Computed values

| crystal | space group | case | theory | remark | result | expt. |
|---|---|---|---|---|---|---|
| zinc blende indium phosphide | - | -0.5% equibiaxial strain in (001) | GW (G0W0@PBE) | - | computed band gap 1.18 eV | unstrained InP (sphalerite, F-43m): band gap = 1.35 eV (at Γ) |
| rock salt cadmium sulfide | Fm-3m, #225 | - | DFT (LDA) | doubtful: it includes the strain energy of another functional's geometry | formation energy -0.62 eV per atom | CdS (wurtzite, P63mc): formation enthalpy = -144.3 kJ/mol (298 K) |